1. intermetallic Ni₃Pt₄ (#71): r2SCAN net spin moment 0.60 μB/atom